Computed values

Crystal; Case; Functional; Remark; Result
reaction Ir(EtCp)(chd)* → Ir(chd)* + (EtCp)* on Ir(211) precovered with 7.7 O per nm²; 1.82 nm² cell, chd: 1,3-cyclohexadiene; harmonic transition-state theory on rev-vdW-DF2; "this method missed its lab check on clean surfaces' barriers; an adsorbate's ring lies on the surface, and has nearly left its metal; the barrier may be too high, as the path starts above the reactants' lowest state; may be too fast, as any rise to the separated fragments isn't counted"; "log10(k1/s⁻¹), forward step, T = 200 °C 7.7; log10(k1/s⁻¹), forward step, T = 300 °C 8.8; log10(k1/s⁻¹), forward step, T = 400 °C 9.5"
CH2C(O)CCHCHC* → CHC(O)CCHCHC* + H* on Pt(111); -; harmonic transition-state theory on rev-vdW-DF2; this method missed its lab check on barriers; "log10(k1/s⁻¹), forward step, T = 200 °C 7.3; log10(k1/s⁻¹), forward step, T = 300 °C 8.3; log10(k1/s⁻¹), forward step, T = 400 °C 9.0; log10 kb (s⁻¹ per site, unit coverages) at 300 °C 6.6"
splitting of adsorbed dimethyl(cyclopentadienyl)aluminium into methyl(cyclopentadienyl)aluminium and CH3, all adsorbed, on the mixed Al/Ni termination of NiAl(110); -; harmonic transition-state theory on r2SCAN+rVV10//rev-vdW-DF2; "the same calculation in rev-vdW-DF2 missed its lab check on barriers; an adsorbate's ring lies on the surface, and has nearly left its metal"; "log10(k1/s⁻¹), forward step, T = 200 °C 6.4; log10(k1/s⁻¹), forward step, T = 300 °C 7.6; log10(k1/s⁻¹), forward step, T = 400 °C 8.5"
Co–CH2CHCH bond cleavage in adsorbed Co(CH2CHCH), giving Co* + CH2CHCH*, on Co/Si-terminated CoSi2(110); -; harmonic transition-state theory on optB88-vdW//rev-vdW-DF2; "the same calculation in rev-vdW-DF2 missed its lab check on barriers; the barrier may be far too high, as the top wasn't joined to the reactant; no saddle, as the path falls straight to the products"; "log10(k1/s⁻¹), forward step, T = 200 °C 8.8; log10(k1/s⁻¹), forward step, T = 300 °C 9.6; log10(k1/s⁻¹), forward step, T = 400 °C 10.1; log10 kb (s⁻¹ per site, unit coverages) at 300 °C 3.4"
reaction Ru(C2H5)Cp(CO)2* + O* → Ru(C2H5)Cp(CO)* + CO2* on Ru(0001) precovered with 7.5 O per nm²; cell cross-section 1.59 nm^2; harmonic transition-state theory on r2SCAN+rVV10//rev-vdW-DF2; "the same calculation in rev-vdW-DF2 missed its lab check on clean surfaces' barriers; an adsorbed state may be short-lived; the barrier may be far too high, as the path may not begin at the reactant's lowest pose; the barrier may be too low, as DFT didn't follow the whole path; may be too fast, as any rise to the separated fragments isn't counted"; "log10 of the forward rate coefficient in s⁻¹ per surface site at 200 °C, for unit coverages of the reactants -7.7; log10 of the forward rate coefficient in s⁻¹ per surface site at 300 °C, for unit coverages of the reactants -4.0; log10 of the forward rate coefficient in s⁻¹ per surface site at 400 °C, for unit coverages of the reactants -1.5"
reaction Ru(acac)2* + H* → Ru(acac)* + Hacac* on Al/Ru-terminated RuAl(110); Hacac: acetylacetone (enol), acac: acetylacetonate; harmonic transition-state theory on r2SCAN+rVV10//rev-vdW-DF2; "the same calculation in rev-vdW-DF2 missed its lab check on barriers; the saddle is only one stage's, and another may be higher; DFT didn't follow the whole path; the slab's lower magnetic state isn't used"; "log10 of the forward rate coefficient in s⁻¹ per surface site at 200 °C, for unit coverages of the reactants -13.7; log10 of the forward rate coefficient in s⁻¹ per surface site at 300 °C, for unit coverages of the reactants -9.0; log10 of the forward rate coefficient in s⁻¹ per surface site at 400 °C, for unit coverages of the reactants -5.7; log10 kb (s⁻¹ per site, unit coverages) at 300 °C -1.2"
the reaction TaCp2(NH)* + H* → TaCp(NH)* + CpH* on N-terminated ε-TaN(10-11); -; harmonic transition-state theory on RPBE//rev-vdW-DF2; "the barrier may be far too high, as the path may not begin at the reactant's lowest pose; the path's real top is probably higher; only an estimate, as no saddle converged"; "log10 of the forward rate coefficient in s⁻¹ per surface site at 200 °C, for unit coverages of the reactants -0.2; log10 of the forward rate coefficient in s⁻¹ per surface site at 300 °C, for unit coverages of the reactants 2.7; log10 of the forward rate coefficient in s⁻¹ per surface site at 400 °C, for unit coverages of the reactants 4.8; log10 kb (s⁻¹ per site, unit coverages) at 300 °C -0.5"
the reaction SiHCl3* → SiCl3* + H* on Ni/Si-terminated NiSi(111) precovered with 1.9 Me-amd per nm²; 1.54 nm² cell, Me-amd: N,N'-dimethylacetamidinate; harmonic transition-state theory on optB88-vdW//rev-vdW-DF2; "the same calculation in rev-vdW-DF2 missed its lab check on clean surfaces' barriers; the layer rearranges into a higher form than its reference, and a lower one may exist; the search may have missed a lower arrangement of the layer; may be too fast, as any rise to the separated fragments isn't counted"; "log10(k1/s⁻¹), forward step, T = 200 °C 6.0; log10(k1/s⁻¹), forward step, T = 300 °C 7.1; log10(k1/s⁻¹), forward step, T = 400 °C 7.8"
decomposition of surface-bound RhCl(CO)2 to surface-bound Rh(CO)2 and Cl on Rh(211) with 7.5 coadsorbed NH per nm²; cell cross-section 1.07 nm^2; harmonic transition-state theory on RPBE//rev-vdW-DF2; "the layer rearranges into a higher form than its reference, and a lower one may exist; an adsorbed state may be short-lived; may be too fast, as any rise to the separated fragments isn't counted"; "log10(k1/s⁻¹), forward step, T = 200 °C 12.5; log10(k1/s⁻¹), forward step, T = 300 °C 12.5; log10(k1/s⁻¹), forward step, T = 400 °C 12.5"
reaction Ni(PF3)* → Ni* + PF3* on Ni-terminated δ-Ni2Si(100) (axes b < a < c) precovered with 1.9 PF3 per nm²; cell cross-section 1.05 nm^2; harmonic transition-state theory on RPBE//rev-vdW-DF2; -; "log10(k1/s⁻¹), forward step, T = 200 °C 1.9; log10(k1/s⁻¹), forward step, T = 300 °C 3.8; log10(k1/s⁻¹), forward step, T = 400 °C 5.1; log10 kb (s⁻¹ per site, unit coverages) at 300 °C 4.8"
the reaction MoO(OH)Cl2* → MoOCl2* + OH* on Mo/Si-terminated tetragonal MoSi2(110); -; harmonic transition-state theory on RPBE//rev-vdW-DF2; -; "log10(k1/s⁻¹), forward step, T = 200 °C 2.9; log10(k1/s⁻¹), forward step, T = 300 °C 4.5; log10(k1/s⁻¹), forward step, T = 400 °C 5.6; log10 kb (s⁻¹ per site, unit coverages) at 300 °C 7.0"
reaction TiCl4* + SiI3* → TiCl3* + SiClI3* on the Si/Ti-terminated Ti5Si3(0001) surface; -; harmonic transition-state theory on RPBE//rev-vdW-DF2; "the program warned about an electronic state; close to its periodic image, so may depend on the cell's size; a much lower path may exist; the path's real top is probably higher; only an estimate, as no saddle converged"; "log10 of the forward rate coefficient in s⁻¹ per surface site at 200 °C, for unit coverages of the reactants -12.8; log10 of the forward rate coefficient in s⁻¹ per surface site at 300 °C, for unit coverages of the reactants -8.3; log10 of the forward rate coefficient in s⁻¹ per surface site at 400 °C, for unit coverages of the reactants -5.2"
cleavage of adsorbed SiC(CH3)(NCH3)2 into a surface-bound N,N'-dimethylacetamidinate ligand and one silicon adatom on Ni(111); Me-amd: N,N'-dimethylacetamidinate; harmonic transition-state theory on RPBE//rev-vdW-DF2; the saddle has no imaginary mode on a rigid slab; "log10(k1/s⁻¹), forward step, T = 200 °C 11.1; log10(k1/s⁻¹), forward step, T = 300 °C 11.4; log10(k1/s⁻¹), forward step, T = 400 °C 11.6; log10 kb (s⁻¹ per site, unit coverages) at 300 °C -4.8"
reaction AlCpCl* → Al(Cp)* + Cl* on Al-terminated Ni2Al3(10-11); -; harmonic transition-state theory on optB88-vdW//rev-vdW-DF2; "the same calculation in rev-vdW-DF2 missed its lab check on barriers; the saddle has no imaginary mode on a rigid slab; the saddle is mainly another motion than the bond's breaking"; "log10(k1/s⁻¹), forward step, T = 200 °C 11.2; log10(k1/s⁻¹), forward step, T = 300 °C 11.7; log10(k1/s⁻¹), forward step, T = 400 °C 12.0; log10 kb (s⁻¹ per site, unit coverages) at 300 °C 9.2"
the reaction WF6* + AlH3* → WF5* + AlH3F* on W(110); -; harmonic transition-state theory on r2SCAN+rVV10//rev-vdW-DF2; "the same calculation in rev-vdW-DF2 missed its lab check on barriers; an adsorbed state has a lower form, perhaps behind a barrier; the path may rise further; only an estimate, as no saddle converged"; "log10 of the forward rate coefficient in s⁻¹ per surface site at 200 °C, for unit coverages of the reactants 9.2; log10 of the forward rate coefficient in s⁻¹ per surface site at 300 °C, for unit coverages of the reactants 9.6; log10 of the forward rate coefficient in s⁻¹ per surface site at 400 °C, for unit coverages of the reactants 10.0"
reaction Ti(N(CH3)2)2Cl* → Ti(N(CH3)2)2* + Cl* on Si/Ti-terminated C54-TiSi2(131) (axes a < b < c); -; harmonic transition-state theory on optB88-vdW//rev-vdW-DF2; "the same calculation in rev-vdW-DF2 missed its lab check on barriers; the barrier may be too low, as DFT didn't follow the whole path"; "log10(k1/s⁻¹), forward step, T = 200 °C 3.9; log10(k1/s⁻¹), forward step, T = 300 °C 5.6; log10(k1/s⁻¹), forward step, T = 400 °C 6.8; log10 kb (s⁻¹ per site, unit coverages) at 300 °C 4.9"